DFT results

Task: estimate the hybrid DFT (HSE06) result for Nb4Co in No. 87.
Answer: bulk modulus 194 GPa

Q: What does DFT (r2SCAN) give for SrEuIr4Ge4 in Cmmm?
A: The bulk modulus is 114 GPa.

Task: estimate the DFT-PBEsol result for CsK4CuO2S in No. 123.
Answer: bulk modulus 27 GPa

Q: What does DFT-PBEsol give for Ga3PAsN in No. 44?
A: The bulk modulus is 98 GPa.

Task: estimate the DFT-PBEsol result for BaSb2As2O11 in No. 166.
Answer: bulk modulus 80 GPa

Q: What does PET-OMat-S (machine-learned potential) give for Cd5HgS2Te4 in No. 156?
A: The bulk modulus is 38 GPa.

Task: estimate the DFT (LDA) result for Be5Zn in No. 216.
Answer: bulk modulus 128 GPa

Task: estimate the hybrid DFT (HSE06) result for HfCo3B in Pm-3m.
Answer: bulk modulus 245 GPa

Q: What does DFT-PBEsol give for TaTiB4 in No. 47 (1:1 superlattice)?
A: The bulk modulus is 294 GPa.

Task: estimate the DFT (r2SCAN) result for RbSnGaF6 in No. 1 (remark: doubtful).
Answer: bulk modulus 22 GPa

Task: estimate the MACE-MPA-0 (machine-learned potential) result for Mg5VO6 in No. 12.
Answer: bulk modulus 146 GPa

Task: estimate the DFT-PBEsol result for Zr2RuGe in No. 11.
Answer: bulk modulus 144 GPa

Q: What does DFT-PBEsol give for RbNaSn2Cl6 in R3?
A: The bulk modulus is 13 GPa.

Task: estimate the DFT-PBEsol result for BeSiP2 in No. 122.
Answer: bulk modulus 98 GPa

Q: What does HISS give for ZnAlGaSe2STe in No. 1?
A: The bulk modulus is 45 GPa.

Q: What does MACE-MPA-0 (machine-learned potential) give for TiNi2Si2 in No. 139?
A: The bulk modulus is 166 GPa.

Task: estimate the DFT-PBEsol result for Na2Cu2TiTe4 in No. 12.
Answer: bulk modulus 37 GPa

Q: What does PET-OMAD-S (machine-learned potential) give for BaAgGe3 in No. 107?
A: The bulk modulus is 60 GPa.

Q: What does DFT-PBEsol give for ZrMoN in No. 157?
A: The bulk modulus is 250 GPa.

Task: estimate the DFT-PBEsol result for ScZrInGa in No. 99.
Answer: bulk modulus 93 GPa

Q: What does hybrid DFT (HSE06) give for Zn4STe3 in No. 121?
A: The bulk modulus is 53 GPa.

Q: What does rVV10 give for As2TeSeCl2 in No. 2?
A: The bulk modulus is 28 GPa.

Task: estimate the DFT-PBEsol result for MgPbSe2 in No. 164.
Answer: bulk modulus 58 GPa

Q: What does DFT-PBEsol give for LaInSi2 in P-3m1?
A: The bulk modulus is 72 GPa.

Q: What does hybrid DFT (HSE06) give for CsRbSe in No. 216?
A: The bulk modulus is 14 GPa.

Q: What does hybrid DFT (HSE06) give for KRbAuBr3I in No. 6?
A: The bulk modulus is 10 GPa.

Q: What does rVV10 give for As4Se4Br3Cl in No. 8?
A: The bulk modulus is 31 GPa.

Q: What does SevenNet-l3i5 (machine-learned potential) give for La2AgZn3 in No. 8?
A: The bulk modulus is 49 GPa.

Q: What does DFT-PBEsol give for HfAgNiAl in No. 186?
A: The bulk modulus is 148 GPa.

Task: estimate the PET-OMAD-S (machine-learned potential) result for V2Ga in I4/mmm.
Answer: bulk modulus 158 GPa

Task: estimate the DFT-PBEsol result for Fr2MnI6 in No. 225.
Answer: bulk modulus 10 GPa

Q: What does PET-OMat-S (machine-learned potential) give for In3SiCN3 in No. 6?
A: The bulk modulus is 134 GPa.